At the DFT-HSE06 level, the (100) surface of YFeGe [I4/mmm] (6.0 Å film) shows a calculated bandgap of 0.00 eV.
According to DFT-HSE06, the (010) surface of AlAs3In4Sb2 [Cm, no. 8] (film 8.7 angstroms in thickness) has a calculated bandgap of 1.54 eV.
According to DFT-HSE06, PV3 [I-4, no. 82] has a calculated bandgap of 0.00 eV.
At the DFT-HSE06 level, the (001) surface of Cs2MoO2S2 [C2/c] (4.4 Å film) shows a calculated bandgap of 3.65 eV.
According to DFT-r2SCAN, the (001) surface of MoNi2 [I4/mmm, no. 139] (film 5.4 angstroms in thickness) has a calculated bandgap of 0.00 eV.
At the DFT (LDA) level, GaHPRb [P3m1, no. 156] shows a calculated bandgap of 1.34 eV.
At the HSE12s+SOC level, the (010) surface of AlIn2Sb3 [Cm, no. 8] (film 5.8 angstroms in thickness) shows a calculated bandgap of 0.00 eV.
At the PBEsol+DMFT level, In4IrRh2 [R-3m, no. 166] shows a calculated bandgap of 0.00 eV.